Calculated properties

- the gas-phase dissociation CrH⁺ → Cr + H⁺: ωB97M-V//ωB97X-D3(BJ) (remark: not checked against measurements) dissociation energy (T = 0 K) 8.19 eV
- the gas-phase dissociation TiF(OH)2⁺ → TiF(OH) + OH⁺: ωB97M-V//ωB97X-D3(BJ) (remark: not checked against measurements) dissociation energy (T = 0 K) 10.03 eV
- gas-phase dissociation TaCl3(OEt)⁻ → TaCl2(OEt)⁻ + Cl: ωB97M-V//ωB97X-D3(BJ) (remark: not checked against measurements; spin-contaminated) dissociation energy (T = 0 K) 5.12 eV
- the gas-phase dissociation SiF2ClBr⁻ → SiF2Br + Cl⁻: ωB97M-V//ωB97X-D3(BJ) (remark: not checked against measurements) dissociation energy (T = 0 K) 2.02 eV
- gas-phase dissociation BMe2(CH2tBu)⁺ → BMe2⁺ + CH2tBu: ωB97M-V//ωB97X-D3(BJ) (remark: not checked against measurements) dissociation energy (T = 0 K) 1.11 eV
- the gas-phase dissociation WHCl⁺ → WH⁺ + Cl: ωB97M-V//ωB97X-D3(BJ) (remark: not checked against measurements) dissociation energy (T = 0 K) 4.19 eV
- gas-phase dissociation Zr(NEtMe)2⁺ (rearranged) → Zr(NEtMe) + NEtMe⁺ (rearranged): ωB97M-V//ωB97X-D3(BJ) (remark: not checked against measurements; a ground state's spin is unsure) dissociation energy (T = 0 K) 3.91 eV
- gas-phase elimination of atomic chlorine from CHCl⁺ yielding CH⁺: ωB97M-V//ωB97X-D3(BJ) (remark: not checked against measurements) dissociation energy (T = 0 K) 5.62 eV
- anion dissociation (OsI4⁻ → OsI3⁻ + I, gas phase): ωB97M-V//ωB97X-D3(BJ) (remark: not checked against measurements; unsure, as CCSD(T) disagrees) dissociation energy (T = 0 K) 2.08 eV
- dissociation of rearranged TiHCl3⁺ into TiCl3⁺ and H in the gas phase: ωB97M-V//ωB97X-D3(BJ) (remark: not checked against measurements) dissociation energy (T = 0 K) 2.25 eV
- gas-phase dissociation Mn(MeCp)(CO)3⁺ → Mn(MeCp)(CO)2⁺ + CO: ωB97M-V//ωB97X-D3(BJ) (remark: not checked against measurements; far from the other functionals; the double hybrid and the other functionals disagree) dissociation energy (T = 0 K) 1.03 eV
- the gas-phase dissociation YCl3(SMe2)⁻ (in loosely held pieces) → YCl2(SMe2)⁻ (as loosely held pieces) + Cl: ωB97M-V//ωB97X-D3(BJ) (remark: not checked against measurements; a ground state's spin is unsure) dissociation energy (T = 0 K) 6.08 eV